1. gaseous trichlorosilane (SiHCl3), Si atom (bonded to H and 3 Cl), isolated molecule: r2SCAN on r2SCAN+rVV10 geometries Bader charge on Si in the ground state 2.84 e, final-state Bader charge of Si, including the core-hole charge 2.21 e
2. aqueous-phase reaction between NH2OH and Si(OH)3(OSiH3) forming Si(OH)3(ONH2) and SiH3(OH), undissociated molecules at 1 mol/L in pure water, no explicit solvent: PBE0-D3(BJ)/SMD//B3LYP-D4 (remark: checked against only a few measurements) reaction free energy at 25 °C 20.6 kJ/mol
3. gaseous CH2NMe2, name: dimethylaminomethyl radical: ωB97M-V//ωB97X-D3(BJ) ΔE for cation relaxation from the neutral equilibrium structure -0.90 eV
4. zincblende gallium phosphide, C dopant on a P site (CP): DD-RSH-CAM + a hydrogenic model with r2SCAN's band mass (remark: this method missed its lab check) acceptor level (0/-1) above Ev 0.06 eV, acceptor level (0/-1) below Ec 2.25 eV [expt.: GaP (F-43m): defect level above the valence band = 0.054 eV (for C, acceptor); GaP (zincblende, F-43m): defect level above the valence band = 0.0543 eV (for C, shallow acceptor, P site)]